| crystal | space group | functional | result |
|---|---|---|---|
| monoclinic ordered Ta0.5Nb0.5Cl4 | C2 | LDA | shear modulus (Hill average) 13.19 GPa; Young's modulus (Hill average) 33.64 GPa; highest zone-centre vibration of the computed cell 397.9 cm⁻¹ |
| monoclinic Ga3AlB2P6 | Cm | PET-OMAD-S (machine-learned potential) | shear modulus (Hill average) 58.18 GPa; Young's modulus (Hill average) 145.9 GPa; highest zone-centre vibration of the computed cell 658.0 cm⁻¹; energy of mixing from GaBP2 and GaAlP2 in the R3m structure -3.839 meV/atom |
| Nb2V2CN3 | Cm | PET-MAD-S 1.6 (machine-learned potential) | shear modulus (Hill average) 115.1 GPa; Young's modulus (Hill average) 300.9 GPa |
| monoclinic In3Ga3As2P3Sb | Pm | PET-OMat-S (machine-learned potential) | shear modulus (Hill average) 31.68 GPa; Young's modulus (Hill average) 79.71 GPa; highest zone-centre vibration of the computed cell 309.3 cm⁻¹; energy of mixing from In3Ga3As5Sb and In3Ga3P5Sb in the Pm structure 4.180 meV/atom; Poisson's ratio (Hill average) 0.258; Vickers hardness (empirical estimate) 4.784 GPa |